When Mg2ScS3 [P-3m1] is calculated with r²SCAN+rVV10, the shear modulus is 57 GPa and the Young's modulus is 141 GPa.